At the r²SCAN+rVV10 level, SrSeO3 (P21/c, No. 14) shows an effective hole mass along a direction tilted 16° from the normal to the b–c plane of 2.2 mₑ, a hole effective mass along the b axis of 13 mₑ and a m* of holes at 16° from the c-axis of 16 mₑ.
At the r²SCAN shifted to the HSE06 gap + spin-orbit coupling level, Sr2BiTaO6 (C2/m) shows a refractive index n along [010] at λ = 589 nm of 2.30, a refractive index (589 nm, 24° from c) of 2.31 and a principal refractive index at 589 nm (59° from a) of 2.34.
At the r²SCAN level, Y2ScZr3N6 (C2/m, No. 12) shows a reflectivity (450 nm) of 9 %, a reflectivity (550 nm) of 55 %, a reflectivity (633 nm) of 83 % and a reflectivity (650 nm) of 84 %.
At the r²SCAN level, La4CO3 (Cmmm, No. 65) shows an elastic modulus c44 of 57.5 GPa, an elastic modulus c55 of 80.2 GPa and an elastic modulus c66 of 52.1 GPa.
According to r²SCAN, La3Rh (Pnma, No. 62) has a formation enthalpy of -0.47 eV per atom.
According to r²SCAN, Y2AuGa3 (Cm, No. 8) has a bulk modulus of 89 GPa.
At the r²SCAN level, Cu4ZnFeGe2S8 (Amm2) shows a rigidity modulus of 35.9 GPa, a Young modulus of 94.1 GPa, a Poisson's ratio ν of 0.31, a ρ of 4.37 g cm⁻³, a bulk modulus under hydrostatic loading of 83.0 GPa and a Ranganathan–Ostoja-Starzewski anisotropy index of 0.92.
At the r²SCAN+rVV10 level, ordered Cs0.5K0.5BBr4 (P-3, No. 147) shows a K quadrupolar coupling magnitude of 0.556 MHz, a highest zero-field quadrupole resonance frequency of the K nuclei of 0.278 MHz, an electric field gradient V_zz at B of -0.125 ×10²¹ V/m², an asymmetry parameter of the electric field gradient at B of 0.00, a B quadrupolar coupling magnitude of 0.123 MHz and a highest zero-field quadrupole resonance frequency of the B nuclei of 0.061 MHz.
According to r²SCAN, Na(ClO2)F2 (Cmcm) has a bulk modulus of 24 GPa.
According to r²SCAN, Mn7C3 (Pnma, No. 62) has an average partial charge on manganese by Bader partitioning of 0.67 e and an average partial charge on carbon by Bader partitioning of -1.56 e.
At the r²SCAN level, Pd14AgSe (Amm2) shows an average partial charge on palladium by Bader partitioning of -0.01 e, an average partial charge on silver by Bader partitioning of 0.19 e and an average partial charge on selenium by Bader partitioning of -0.03 e.
According to r²SCAN, Bi(SO4)(OH) (P21/c) has a shortest H–O distance of 0.97 Å, a shortest S–O distance of 1.47 Å and a shortest Bi–O distance of 2.22 Å.